Calculated properties

[HSE06] rutile TiO2 in P42/mnm, Ni on Ti's site, charge +2, spin 1, about Cs symmetry, nucleus: Ti with 6 O at 1.81 to 2.20 Å, 2.2 Å from the atom with the most spin (remark: hardly checked against measurements for such a metal; a lower, rearranged state exists; the ground state is unsure): ⁴⁷Ti Fermi contact term a_iso = 2.85 MHz, axial component of the ⁴⁷Ti hyperfine tensor, (A∥ − a_iso)/2 = -0.05 MHz